* RhAl3S6 [R-3], (11-20) surface, 6.0 Å film: hybrid DFT (HSE06) mean distance to the closest neighbouring atom 2.266 Å, separation of the film's two opposite outermost atomic planes 5.495 Å, minimum interatomic distance 2.191 Å
* CsCu5Se3(100) [#51], 9.9 Å film: DFT (r2SCAN) mean distance to the closest neighbouring atom 2.491 Å, separation of the film's two opposite outermost atomic planes 9.194 Å, minimum interatomic distance 2.273 Å
* MgRuGa [I4mm], (110) surface, 9.0 Å film: DFT (r2SCAN) mean distance to the closest neighbouring atom 2.571 Å, separation of the film's two opposite outermost atomic planes 6.907 Å, minimum interatomic distance 2.456 Å
* Sr2MgSn [Fm-3m], (110) surface, 14.2 Å film: DFT (r2SCAN) mean distance to the closest neighbouring atom 3.463 Å, separation of the film's two opposite outermost atomic planes 11.84 Å, minimum interatomic distance 3.395 Å